Simulation summary

Within r2SCAN+rVV10, the bismuth sulfide Bi₃S₄ (space group R-3m, No. 166) is found to have an enthalpy of formation of -0.32 eV per atom.
Within DFT-r2SCAN, the 119Sn Mössbauer resonance in Mg-Pt-Sn compound MgPt₃Sn₅ (space group C2/c, No. 15) is found to have a site-averaged isomer shift δIS (CaSnO₃ or SnO₂ reference) of 1.86 mm/s.
Ag₂HgSiSe₃S (space group Cm, No. 8) was studied in DFT-HSE06, where its computed energy band gap equals 1.22 eV.
Ca₂Sb₂O₆(O₂) (space group P-1, No. 2) was studied in DFT-r2SCAN, where its computed energy band gap equals 3.31 eV.